DFT results

We ran r²SCAN on ordered Cd0.25Zn0.75S (102) (I-42m) and found that its ionization energy is 6.29 eV.
When the Cd-In compound Cd6In (P4/mmm) is calculated with r²SCAN, the volume is 23.7 Å³/atom.